RPBE//rev-vdW-DF2 predicts that Mo((CH3)3CN)2(N(CH3)2)2 adsorbed on Mo(321) precovered with 9.0 NH per nm² (1.67 nm² cell) (remark: the same calculation in rev-vdW-DF2 missed its lab check on clean surfaces; the layer rearranges into a higher form than its reference, and a lower one may exist; it may split as it lands; the search may have missed a lower arrangement of the layer) has a surface binding energy of the adsorbate, E<sub>b</sub> (negative if bound) of 0.85 eV.